Calculated properties

When Lu_Y in La3Y in P63/mmc (1 of 6 replaced) is calculated with GGA-PBE, the near-Fermi-level density of states (DOS, window half-width ≈ 0.4 eV) is 1.762 states/eV per atom. We ran GGA-PBEsol on CaBe2Ge2 in P4/nmm and found that its near-Fermi-level density of states (DOS, window half-width ≈ 0.4 eV) is 0.150 states/eV per atom. We ran GGA-PBE on AgFeGa4Se8 in P1 and found that its near-Fermi-level density of states (DOS, window half-width ≈ 0.4 eV) is 0.356 states/eV per atom, its near-EF spin polarization is -4.46 % and its maximum site-projected spin moment is 3.216 μB. When Ga substituting for Al (next to 6 Al and 6 Ta) in Ti3Ta3Al2C4 in P3m1 (1 in 8) is calculated with SCAN, the near-Fermi-level density of states (DOS, window half-width ≈ 0.4 eV) is 0.302 states/eV per atom. We ran r²SCAN on a neutral Ga vacancy (site 4 of 4) in NaLiGa8 in C2/m (30-atom cell) and found that its near-Fermi-level density of states (DOS, window half-width ≈ 0.4 eV) is 0.258 states/eV per atom. When MgRuO3 in R3c is calculated with DFT-LDA, the near-Fermi-level density of states (DOS, window half-width ≈ 0.4 eV) is 0.817 states/eV per atom and the maximum site-projected spin moment is 0.000 μB. We ran SCAN on ordered Zr0.2Ti0.8N in Immm and found that its near-Fermi-level density of states (DOS, window half-width ≈ 0.4 eV) is 0.414 states/eV per atom. When a neutral Se vacancy in TiZrS2Se2 in P-3m1 (24-atom cell) is calculated with r²SCAN+rVV10, the near-Fermi-level density of states (DOS, window half-width ≈ 0.4 eV) is 0.486 states/eV per atom. When ordered Mg3SbP0.5As0.5 in C2/m is calculated with GGA-PBE, the near-Fermi-level density of states (DOS, window half-width ≈ 0.4 eV) is 0.164 states/eV per atom. We ran AM05 on neutral V_N (next to 5 Nb and 1 Zr) in ZrTa2Nb3N6 in Cm (36 atoms/cell) and found that its near-Fermi-level density of states (DOS, window half-width ≈ 0.4 eV) is 0.303 states/eV per atom. When MoAl5 in R-3c is calculated with r²SCAN+rVV10, the near-Fermi-level density of states (DOS, window half-width ≈ 0.4 eV) is 0.228 states/eV per atom. We ran GGA-PBE on Sb_Ta in TaWS3Se in P3m1 (1 of 4 replaced) and found that its near-Fermi-level density of states (DOS, window half-width ≈ 0.4 eV) is 0.239 states/eV per atom. When PtCuAsS2 in Cmc21 is calculated with optB86b-vdW, the near-Fermi-level density of states (DOS, window half-width ≈ 0.4 eV) is 0.204 states/eV per atom. When B_C in Si3C in P-4m2 (1 of 8 replaced) is calculated with GFN1-xTB (tight binding), the near-Fermi-level density of states (DOS, window half-width ≈ 0.4 eV) is 0.195 states/eV per atom. We ran SCAN on a neutral Sb vacancy in Al4PBi2Sb in P3m1 (32-atom cell) and found that its near-Fermi-level density of states (DOS, window half-width ≈ 0.4 eV) is 0.216 states/eV per atom. We ran GGA-PBEsol on Cd_In (next to 1 As and 3 Sb) in CuPt-ordered InAs0.5Sb0.5 in R3m (1 of 14 replaced) and found that its near-Fermi-level density of states (DOS, window half-width ≈ 0.4 eV) is 0.149 states/eV per atom. When neutral V_Fe (next to 6 Co and 2 Fe) in CoFe in C2/m (24 atoms/cell) is calculated with GGA-PBE, the near-Fermi-level density of states (DOS, window half-width ≈ 0.4 eV) is 0.812 states/eV per atom, the near-EF spin polarization is -54.93 %, the net spin magnetisation per cell is 49.83 μB and the maximum site-projected spin moment is 2.706 μB. When neutral V_Ni (site 4 of 4) in Fe2CoNi5 in Pmmm (32 atoms/cell) is calculated with r²SCAN, the near-Fermi-level density of states (DOS, window half-width ≈ 0.4 eV) is 0.545 states/eV per atom, the near-EF spin polarization is -51.40 %, the net spin magnetisation per cell is 45.21 μB and the maximum site-projected spin moment is 3.160 μB. When LaSbTe in Cmme (ε_biaxial = +0.8%, strain plane (110) in the ordered-cell basis) is calculated with GGA-PBE (remark: doubtful), the near-Fermi-level density of states (DOS, window half-width ≈ 0.4 eV) is 0.223 states/eV per atom. When neutral Fe_Ni in FeNi4 in I4/m (30 atoms/cell) is calculated with GGA-PBE, the near-Fermi-level density of states (DOS, window half-width ≈ 0.4 eV) is 1.112 states/eV per atom, the near-EF spin polarization is -60.34 %, the net spin magnetisation per cell is 33.59 μB and the maximum site-projected spin moment is 2.799 μB. We ran r²SCAN on Mn2NiAuSb2 in R3m and found that its near-Fermi-level density of states (DOS, window half-width ≈ 0.4 eV) is 0.194 states/eV per atom, its near-EF spin polarization is 67.31 % and its maximum site-projected spin moment is 4.077 μB. We ran GGA-PBEsol on VF3 in R-3c and found that its near-Fermi-level density of states (DOS, window half-width ≈ 0.4 eV) is 0.632 states/eV per atom, its near-EF spin polarization is 100 % and its maximum site-projected spin moment is 1.876 μB. When a neutral Sn vacancy in NbSnS4 in P2/m (24-atom cell) is calculated with r²SCAN+rVV10, the near-Fermi-level density of states (DOS, window half-width ≈ 0.4 eV) is 0.109 states/eV per atom. When Ag_Au (next to 6 Ga and 3 Mg) in MgAuGa in P31m (1 of 9 replaced) is calculated with MS2, the near-Fermi-level density of states (DOS, window half-width ≈ 0.4 eV) is 0.283 states/eV per atom.